First-principles data

Task: estimate the r²SCAN result for monoclinic FeAl4 (C2/m) (non-spin-polarized).
Answer: energy of formation -0.14 eV per atom

Task: estimate the a study of an altermagnet's splitting in HSE06 (with r2SCAN's k-mesh correction) result for tetragonal AlOsO4 (I4_1md) (remark: from a coarse k-mesh).
Answer: mean altermagnetic splitting in HSE06 0.217 eV

Q: What does r2SCAN+rVV10 give for YBiSnO6 (P-31c)?
A: The energy of formation is -2.12 eV per atom.

Task: estimate the r²SCAN result for SnTcO4 (I41md).
Answer: energy of formation -1.75 eV per atom

Task: estimate the r²SCAN result for Ti2VCN2 (Immm).
Answer: bulk modulus 276 GPa

Task: estimate the DD-RSH-CAM result for AlPO4 (P6422).
Answer: theoretical excess of the least direct gap over the band gap by DD-RSH-CAM 0.01 eV

Q: What does r²SCAN give for monoclinic CoNi2Ge2 (C2/c)?
A: The density is 8.60 g/cm³, the energy above competing phases is 25 meV/atom, the cohesive energy is 4.54 eV/atom and the states at Fermi level is 0.47 per eV per atom.

Task: estimate the r²SCAN result for CaMg5Ni2O8 (I4/mmm).
Answer: bulk modulus 168 GPa

Q: What does HSE06 give for Ni3CdZn4 (I-42m)?
A: The theoretical band gap is 0.00 eV.

Task: estimate the r²SCAN result for triclinic YTi4N5 (P-1).
Answer: net moment 0.00 μB per atom

Q: What does r2SCAN+U give for tetragonal Fe4Mo3O14 (I-42m)?
A: The volume is 11.1 Å³ per atom.

Task: estimate the r²SCAN result for monoclinic Ti4C (C2/m) (remark: the magnetic order is undecided).
Answer: largest atomic moment 0.43 μB, magnetisation 0.00 T, size of the spin polarisation at Fermi level 0.00 % and lead of parallel spins over the best other order -4 meV per magnetic atom

Q: What does r²SCAN give for monoclinic NbP2 (niobium diphosphide) (C2/m)?
A: The density is 5.33 g/cm³, the energy above competing phases is -26 meV/atom, the cohesive energy is 5.17 eV/atom and the states at Fermi level is 0.04 per eV per atom.
As measured, it has a density of 5.392 g/cm³ (X-ray).

Task: estimate the r²SCAN result for cubic Ru3Pd (Pm-3m).
Answer: net moment 0.00 μB per atom

Q: What does r2SCAN+U give for monoclinic RuSiO5 (P2)?
A: The net moment is 0.00 μB per atom.

Q: What does r²SCAN give for Ag3VO4 (R3m)?
A: The electronic permittivity by r2SCAN is 5.40.

Task: estimate the r²SCAN result for a (010) slab of monoclinic Na3BO3 (sodium orthoborate) (P2_1/c).
Answer: surface energy 0.59 J/m²

Task: estimate the r2SCAN+rVV10 result for a (112) slab of tetragonal Hg2TeI2 (I-42d).
Answer: surface energy 0.15 J/m²

Task: estimate the r²SCAN result for orthorhombic Co3B2 (Cmmm).
Answer: largest atomic moment 1.71 μB, magnetisation 1.01 T, size of the spin polarisation at Fermi level 28 % and lead of parallel spins over the best other order 22 meV per magnetic atom

Task: estimate the HSE06 result for triclinic P2S7 (P-1).
Answer: theoretical least direct gap 2.83 eV

Q: What does r2SCAN+U give for rhombohedral Mn3MoO6 (R-3)?
A: The net moment is 0.50 μB per atom.

Q: What does r²SCAN give for orthorhombic Al2RuO5 (Pnnm) (remark: the magnetic order is undecided)?
A: The largest atomic moment is 0.57 μB, the magnetisation is 0.13 T and the lead of parallel spins over the best other order is -3 meV per magnetic atom.

Task: estimate the r²SCAN result for tetragonal VCr2Cu (P4mm) (remark: the magnetic order is undecided).
Answer: net moment 0.00 μB per atom

Q: What does r2SCAN+U give for triclinic Ca3Fe4V6O24 (P-1)?
A: The spin polarisation of a current along its best direction is 0.00 %, the largest altermagnetic splitting is 0.00 eV and the mean altermagnetic splitting is 0.000 eV.

Task: estimate the r2SCAN+rVV10 result for hexagonal La2Ni2Te5 (P6_3/mmc).
Answer: largest atomic moment 0.07 μB, magnetisation 0.03 T, size of the spin polarisation at Fermi level 53 % and lead of parallel spins over the best other order 5 meV per magnetic atom

Q: What does r²SCAN give for rhombohedral MnCo3Al3 (R-3m)?
A: The shear modulus is 77 GPa and the Young's modulus is 197 GPa.

Task: estimate the HSE06 result for rhombohedral Ba2SrCaV2W2O12 (R-3).
Answer: largest atomic moment 2.06 μB and magnetisation 0.00 T

Task: estimate the r²SCAN result for a (221) slab of cubic Pt2Al3Si (Pn-3m).
Answer: surface energy 1.48 J/m²

Task: estimate the r²SCAN result for Mg4TaN4 (C2/m).
Answer: density 5.19 g/cm³, energy above competing phases 70 meV/atom, cohesive energy 4.84 eV/atom and states at Fermi level 0.07 per eV per atom

Task: estimate the HSE06 result for rhombohedral ZnMoN2 (R3m).
Answer: theoretical least direct gap 2.46 eV

Q: What does r²SCAN give for orthorhombic V3W5Cu2 (Pbcm)?
A: The density is 14.00 g/cm³, the energy above competing phases is 26 meV/atom, the cohesive energy is 6.21 eV/atom and the states at Fermi level is 0.46 per eV per atom.

Task: estimate the r2SCAN+rVV10 result for a (201) slab of monoclinic BiPa2S6 (C2/m).
Answer: surface energy 0.29 J/m²